{"formula": "Sr2Ag2Zn3", "sg": "C2/m", "xc": "DFT (r2SCAN)", "worst-axis ρ_0λ [×10⁻¹⁶ Ω m²]": 33.0}
{"formula": "Pd3Ag2Al", "sg": "Cmmm", "xc": "DFT (r2SCAN)", "worst-axis ρ_0λ [×10⁻¹⁶ Ω m²]": 19.7}